Simulation summary

compound, symmetry, case, theory, remark, formation enthalpy [eV]
PtVNb6, I4/mmm, "neutral vanadium antisite on the niobium site (next to 12 Nb, 1 Pt and 1 V), 32-atom cell, chemical potentials of the pure elements", MACE-MPA-0 (machine-learned potential), -, 0.2
Pd14CrV, P4/mmm, "neutral Va_Pd defect (site 3 of 5), 32-atom cell, chemical potentials of the pure elements", PET-OMat-S (machine-learned potential), -, 1.6
VAg3S3Se, R3m, "neutral native vanadium interstitial, 32-atom cell, chemical potentials of the pure elements", SevenNet-0 (machine-learned potential), -, 0.5
Hf5Sc3N8, R-3m, "neutral Vac_Sc defect, 32-atom cell, chemical potentials of the pure elements", MACE-MPA-0 (machine-learned potential), -, 3.2
Ga5In3P2As6, P1, "neutral As_P defect (site 1 of 2), 32-atom cell, chemical potentials of the pure elements", r2SCAN+SOC, doubtful: it includes the strain energy of another functional's geometry, 0.1
Ni6MnCr, P4/mmm, "neutral Vac_Ni defect (next to 4 Mn and 8 Ni), 32-atom cell, chemical potentials of the pure elements", r²SCAN, -, 1.9
Ir5Sc2B4, Fmmm, "neutral Vac_Ir defect (site 2 of 3), 33-atom cell, chemical potentials of the pure elements", HSE, doubtful: it includes the strain energy of another functional's geometry, 3.2
NbTaN, P-3m1, "neutral Vac_N defect (next to 6 Ta), 24-atom cell, chemical potentials of the pure elements", r²SCAN, -, 2.8
seligmannite PbCuAsS3, -, "neutral Vac_As defect (site 2 of 2), 24-atom cell, chemical potentials of the pure elements", GGA-PBEsol, doubtful, 2.5
AlZn3Cu4Ca2, P-4m2, "neutral Vac_Zn defect (5-fold site), 30-atom cell, chemical potentials of the pure elements", SOGGA11, doubtful: it includes the strain energy of another functional's geometry, 0.5
WNiLaNaO6, P21/m, "neutral Vac_O defect (site 2 of 4), 40-atom cell, chemical potentials of the pure elements", r²SCAN, doubtful: it includes the strain energy of another functional's geometry, 5.4
InGa6AlN8, P-4m2, "neutral In-on-Ga antisite (site 1 of 2), 32-atom cell, from the pure elements", r²SCAN, -, 1.5
RbKSr2I6, R3, "neutral Sr vacancy (site 2 of 2), 30-atom cell, from the pure elements", PBEsol+D3(BJ), -, 7.1
Ta3Ba2NaO9, P-3m1, "neutral Vac_Ta defect (site 1 of 2), 30-atom cell, chemical potentials of the pure elements", MACE-MPA-0 (machine-learned potential), -, 3.5
UCaO4, R-3m, "neutral U vacancy, 24-atom cell, from the pure elements", HSE, doubtful: it includes the strain energy of another functional's geometry, 24.0
Al5Ga3P8, R3m, "neutral Al_P defect (site 7 of 8), 48-atom cell, chemical potentials of the pure elements", GGA-PBEsol, -, 4.0